Relaxed structures from a DFT study of a free-standing 0.71 nm thick (111) film of Ag (Fm-3m); 3 atomic layers, with 6.9 O atoms/nm² adsorbed in an ordered layer on the top face

They can include metastable forms, forms that only their symmetry keeps from distorting, and reference structures, such as a clean host or a free molecule. Many lattices were held, and may come from another functional.

A film (6 Ag and 1 O atoms), relaxed in PBEsol:
7
Lattice="4.3541 2.5138 0 -1.4514 2.5138 0 0 0 19.7" pbc="T T F"
Ag -0.109 1.722 7.624
Ag 2.782 1.714 7.634
Ag 1.346 0.886 9.929
Ag 2.788 3.394 9.9
Ag 4.289 2.585 12.165
Ag 1.215 2.486 12.279
O 2.828 1.741 13.366

A film (6 Ag and 1 O atoms), relaxed in r2SCAN:
7
Lattice="4.3541 2.5138 0 -1.4514 2.5138 0 0 0 19.7" pbc="T T F"
Ag -0.11 1.721 7.55
Ag 2.781 1.714 7.562
Ag 1.344 0.884 9.927
Ag 2.786 3.393 9.879
Ag 4.289 2.585 12.204
Ag 1.215 2.486 12.339
O 2.833 1.744 13.436

A film (6 Ag and 1 O atoms, net moment 0.7 μB), relaxed in r2SCAN:
7
Lattice="4.3541 2.5138 0 -1.4514 2.5138 0 0 0 19.7" pbc="T T F"
Ag -0.11 1.721 7.549
Ag 2.78 1.713 7.566
Ag 1.343 0.884 9.924
Ag 2.786 3.393 9.878
Ag 4.282 2.581 12.194
Ag 1.226 2.492 12.324
O 2.831 1.743 13.462

A film (6 Ag and 1 O atoms), relaxed in PBEsol:
7
Lattice="4.3541 2.5138 0 -1.4514 2.5138 0 0 0 19.7" pbc="T T F"
Ag 2.869 1.719 7.52
Ag -0.023 1.725 7.584
Ag 2.86 3.389 9.809
Ag 1.44 0.893 9.862
Ag 4.228 2.503 12.095
Ag 1.502 2.605 12.241
O 1.314 0.821 13.321

A film (6 Ag and 1 O atoms), relaxed in r2SCAN:
7
Lattice="4.3541 2.5138 0 -1.4514 2.5138 0 0 0 19.7" pbc="T T F"
Ag 2.872 1.72 7.445
Ag -0.024 1.724 7.504
Ag 1.434 0.89 9.849
Ag 2.855 3.386 9.802
Ag 4.231 2.505 12.127
Ag 1.511 2.61 12.315
O 1.312 0.82 13.389

A film (6 Ag and 1 O atoms, net moment 0.7 μB), relaxed in r2SCAN:
7
Lattice="4.3541 2.5138 0 -1.4514 2.5138 0 0 0 19.7" pbc="T T F"
Ag 2.871 1.72 7.444
Ag -0.027 1.723 7.508
Ag 1.433 0.889 9.839
Ag 2.856 3.387 9.808
Ag 4.24 2.51 12.136
Ag 1.489 2.598 12.272
O 1.327 0.828 13.424
